First-principles data

optB88-vdW//r2SCAN+rVV10 predicts that the reaction aniline → NHPh* + H* (by N-H scission, opening one of the surface's Si-N bonds) on β-Si3N4(0001) with 6.0 × 10¹⁴ cm⁻² OH and 6.0 × 10¹⁴ cm⁻² NH (A = 1.50 nm² per cell) (remark: not checked against measurements; the slab has a lower form) has a ΔE_rxn (separated reactants → adsorbed products) of 1.03 eV.
optB88-vdW//rev-vdW-DF2 predicts that Al(C2H5)3Cl(ads) → Al(C2H5)3(ads) + Cl(ads) on RhAl(110) with mixed Al/Rh termination (remark: this method puts whole depositions too far uphill) has a ΔE_rxn (species adsorbed separately) of -0.49 eV.
optB88-vdW//r2SCAN+rVV10 predicts that the reaction [C2H5O]* + Hf(NEtMe)4 → NEtMe* + [C2H5O]Hf(NEtMe)3 (Hf(NEtMe)4 = tetrakis(ethylmethylamido)hafnium) at a full inhibitor layer of ethanol (bound by EtOH → C2H5O* + ½ H2; 5.7 per nm²) on bare ruthenium(0001) (A = 1.57 nm² per cell) (remark: not checked against measurements; the separated products may be too high) has a ΔE, separated reactants → separated products of 0.57 eV.
rev-vdW-DF2 predicts that the bond scission of adsorbed MoCl2 that gives MoCl* and Cl* on molybdenum (321) (remark: this method puts whole depositions too far uphill) has a ΔE_rxn (species adsorbed separately) of -0.35 eV.
r2SCAN+rVV10//rev-vdW-DF2 gives dissociation of adsorbed SiFCH3 into SiCH3* and F* on Si-terminated NbSi2(10-12) (remark: not checked against measurements) a ΔE_rxn (species adsorbed separately) of -0.50 eV.
RPBE//r2SCAN+rVV10 predicts that the etch step (*Si)2(*SiF)SiF → the surface without it + SiF2(g) (SiF2 leaving, with its neighbour's F) on Si(100)-(2×1), with one F on each dimer atom (1.18 nm² cell) (remark: not checked against measurements) has a reaction energy to separated products at the most favorable site found of 3.72 eV.
RPBE//rev-vdW-DF2 gives decomposition of adsorbed Ir(C2H4)2 to adsorbed Ir(C2H4) and adsorbed C2H4 on the Ir(111) surface (remark: this method puts whole depositions too far uphill) a ΔE_rxn (species adsorbed separately) of -0.31 eV.
optB88-vdW//r2SCAN+rVV10 predicts that the reaction [C4H9S]* + HfCl4 → Cl* + [C4H9S]HfCl3 at a full inhibitor layer of butanethiol (bound by BuSH → C4H9S* + H*; 4.4 per nm²), less one molecule per cell, on clean NiSi(010) (Pnma setting, b the shortest axis) (A = 1.13 nm² per cell) (remark: not checked against measurements; the reference layer relaxed to a lower form; the separated products may be too high; the slab has a lower form) has a ΔE, separated reactants → separated products of 1.10 eV.
RPBE//rev-vdW-DF2 predicts that Ti(NH3)Br(ads) → Ti(NH2)Br(ads) + H(ads) on TiN(100) with mixed N/Ti termination (remark: this method puts whole depositions too far uphill) has a ΔE_rxn (species adsorbed separately) of -0.64 eV.
RPBE//rev-vdW-DF2 gives the bond scission of adsorbed CCO that gives C2* and O* on rhodium (211) (remark: not checked against measurements) a ΔE_rxn (species adsorbed separately) of 0.25 eV.
RPBE//rev-vdW-DF2 gives the bond scission of adsorbed CH3C that gives CH2C* and H* on copper (111) (remark: not checked against measurements) a ΔE_rxn (species adsorbed separately) of 0.43 eV.
optB88-vdW//r2SCAN+rVV10 gives the reaction HfCp(NMe2)3 → C11H22HfN3* + H* (by C-H scission; HfCp(NMe2)3 = (cyclopentadienyl)tris(dimethylamido)hafnium) at a full inhibitor layer of trimethylamine (bound by NMe3 → C3H8N* + ½ H2; 3.4 per nm²) on bare W(110) (1.48 nm² cell) (remark: not checked against measurements; a product has no bond to the surface, and might desorb; the inhibitors move aside, over an unknown barrier) a ΔE_rxn (separated reactants → adsorbed products) of 0.48 eV.
RPBE//rev-vdW-DF2 gives Mo(PF3)5* → Mo(PF3)4* + PF3* on Si-terminated Mo3Si(110) (remark: this method puts whole depositions too far uphill; a ligand is bound by another atom than usual) a ΔE_rxn (species adsorbed separately) of -1.93 eV.
ωB97M-V//r2SCAN+rVV10 gives the reaction HfCl4 → HfCl3* + Cl* (opening one of the surface's Si-O bonds) on SiO2(101) (α-cristobalite, 4.9 Si-H/nm²) (A = 1.63 nm² per cell) (remark: not checked against measurements) a ΔE_rxn (separated reactants → adsorbed products) of 0.57 eV.
rev-vdW-DF2 gives cyclopentadiene dehydrogenation (C5H6* → C5H5* + H*) on Al/Ir-terminated IrAl(110) (remark: not checked against measurements) a ΔE_rxn (species adsorbed separately) of 0.18 eV.
optB88-vdW//rev-vdW-DF2 gives Br loss from SiBrI* to give SiI* and Br* on the Si-terminated (210) facet of TiSi (axis convention b < c < a) (remark: not checked against measurements) a ΔE_rxn (species adsorbed separately) of 0.07 eV.
rev-vdW-DF2 predicts that the reaction CH2NH* → CH2N* + H* on Si-terminated C49-TiSi2(021) (axes a < c < b) (remark: not checked against measurements; the surface itself rearranges) has a ΔE_rxn (species adsorbed separately) of -0.29 eV.
ωB97M-V//r2SCAN+rVV10 gives the reaction O-H* + Si(nPr)Cl3 → O-Si(nPr)Cl2* + HCl (Si(nPr)Cl3 = trichloro(propyl)silane) on amorphous Al2O3 with 7.2 OH per nm² (1.11 nm² cell) (remark: not checked against measurements; one patch of a glass that a learned potential made; other bonds change too; the slab has a lower form) a ΔE_rxn (separated reactants → adsorbed products) of -1.53 eV, a ΔE, separated reactants → separated products of -1.11 eV and an E_des of the gaseous product of 0.41 eV.
RPBE//rev-vdW-DF2 predicts that the reaction SiHCl* → SiCl* + H* on Si-terminated tetragonal MoSi2(112) (remark: not checked against measurements; the surface itself rearranges) has a ΔE_rxn (species adsorbed separately) of -0.19 eV.
RPBE//rev-vdW-DF2 predicts that the reaction RuH2(PF3)2* → RuH2(PF3)* + PF3* on Al-terminated RuAl(100) (remark: this method puts whole depositions too far uphill; an adsorbate has partly split) has a ΔE_rxn (species adsorbed separately) of 0.14 eV.
r2SCAN+rVV10//rev-vdW-DF2 gives the reaction chain-C6* → 2 CCC* on Al/Co-terminated CoAl(110) (chain-C6: a chain of bare carbon atoms) (remark: not checked against measurements; the energy of spin polarization is rev-vdW-DF2's; the program warned about an electronic state; the slab's lower magnetic state isn't used) a ΔE_rxn (species adsorbed separately) of -0.16 eV.
optB88-vdW//r2SCAN+rVV10 predicts that the reaction [C4H10O3P]* + Ru(tmm)(CO)3 → [C4H10O3P]Ru(tmm)(CO)2* + CO (Ru(tmm)(CO)3 = tricarbonyl(trimethylenemethane)ruthenium) at a full inhibitor layer of butylphosphonic acid (bound by BuPO3H2 + OH* → PC4H10O3* + H2O; 3.3 per nm²), less one molecule per cell, on OH-terminated amorphous HfO2 (6.7 OH nm⁻²) (A = 1.19 nm² per cell) (remark: not checked against measurements; one patch of a glass that a learned potential made) has a ΔE_rxn (separated reactants → adsorbed products) of 0.41 eV.
RPBE//rev-vdW-DF2 gives the reaction SiH2Cl* → SiHCl* + H* on Co/Si-terminated CoSi(100) (remark: not checked against measurements) a ΔE_rxn (species adsorbed separately) of 0.22 eV.
rev-vdW-DF2 gives the reaction C2* → 2 C* on Ru/Si-terminated CsCl-type RuSi(110) (remark: not checked against measurements) a ΔE_rxn (species adsorbed separately) of 0.04 eV.